Calculated properties

Ba2Y2O5 (C2/m, No. 12), (010) surface plane, thickness t = 8.5 Å
functional: r2SCAN+SOC
CBM depth below vacuum: 0.7 eV

ScOBr, neutral bromine-site vacancy in a sheet, supercell of 24 atoms
functional: DFT-LDA
remark: doubtful
CBM depth below vacuum: 4.3 eV